Within r2SCAN+rVV10, the removal of one surface atom as GeCl2(g) on Ge(111), with one H on each top Ge atom, after replacing 4.8 H per nm² by Cl (1.25 nm² cell) (remark: not checked against measurements; an upper bound) is found to have a removal energy (at the easiest site found, with any ligands taken from the surface) of 4.10 eV.